First-principles data

Calculations on the (010) surface of HfNb2MoC4 (C2/m) (6.3 Å film) with r2SCAN yield a surface energy per unit area of 3.1 J/m^2. Calculations on TiNbO4 (I41md) with SevenNet-l3i5 (machine-learned potential) yield a second-order elastic constant C44 of 73.82 GPa, a Poisson's ratio (Hill) of 0.329, a longitudinal wave velocity of the polycrystalline aggregate of 7.938 km s⁻¹, a shear sound speed (polycrystalline) of 4.006 km s⁻¹ and a θD^el of 591.9 K. With r2SCAN, we obtain for a (0001) film of Au2Ag3 (about 12 Å thick ({111} on the underlying cubic axes), with Cu for the outermost Ag) an electronic density of states near the Fermi level (within about 0.2 eV) of 0.295 states/eV per atom. With HSE12s, we obtain for orthorhombic Cd₇YSe₈ (Fmm2) (two dopants in close proximity) (remark: doubtful: it includes the strain energy of another functional's geometry) an energy of the pair relative to the two isolated defects of 0.900 eV. Calculations on the (0001) surface plane of rhombohedral Au₂Pd₃Ca (R-3m) (21.0 Å thick layer) with PBEsol yield a surface energy per unit area of 1.1 J/m^2. With r2SCAN, we obtain for Br incorporated on the Ru sublattice in C54 Al₂Ru (1 in every 8 substituted) a cell length a of 4.716 Å, a b of 8.070 Å, a lattice parameter c of 9.057 Å, an average nearest-neighbor distance at the 10-coordinate dopant site of 2.763 Å and an atomic volume change ΔΩ/Ω0 of 4.502 %. With TM, we obtain for Hg incorporated on the Ga sublattice (5-fold site) in orthorhombic Ga₃Zn₄Ba₂Ge (C222) (1 in every 9 substituted) an electronic density of states near the Fermi level (within about 0.4 eV) of 0.453 states/eV per atom. Calculations on LiBaPO4 (Cc) with HSE06 yield a cell length a of 5.134 Å, a b of 8.876 Å and a lattice parameter c of 8.681 Å. Calculations on the (100) surface of Ta2Au (Fmmm) (9.1 Å film) with PBEsol yield an E_vac − EF of 4.2 eV. Calculations on trigonal Na₂Rb₃CsAs₂ (P3m1) with LDA (remark: doubtful: the gap is so narrow that the bands may be crossed or inverted) yield a calculated band gap of 0.1 eV. With r2SCAN, we obtain for trigonal GaMnMoC (P-3m1) a net magnetic moment μ of 0.6 μ_B/atom. With vdW-DF3-opt1, we obtain for a neutral P interstitial in Zr5P2Se4 (C2/m) (33-atom cell) an electronic density of states near the Fermi level (within about 0.4 eV) of 0.378 states/eV per atom. Calculations on the (110) surface plane of tetragonal Ga₂PdRu (P4/mmm) (8.6 Å thick layer) with HSE06 yield a calculated band gap of 0.0 eV. Calculations on a neutral S vacancy defect (site 5 of 8) in trigonal TiZrHf₂S₈ (P3m1) (36-atom cell, chemical potentials of the pure elements) with SevenNet-l3i5+D3(BJ) (machine-learned potential) yield a defect formation enthalpy ΔHf of 3.5 eV. With r2SCAN, we obtain for a film with its surfaces parallel to the (100) planes of Fe₄NbB₂ (≈8-Å-thick layer with the outermost Fe substituted by Co, indices in the ordered crystal's lattice basis) a net magnetic moment μ of 1.2 μ_B/atom. With PBEsol+SOC, we obtain for the (110) surface of TiMnRuSn (F-43m) (4.3 Å film) (remark: doubtful) an electronic density of states near the Fermi level (within about 0.2 eV) of 0.922 states/eV per atom, a maximum atom-resolved spin moment of 2.889 μB and a largest orbital moment magnitude on any atom of 0.034 μB.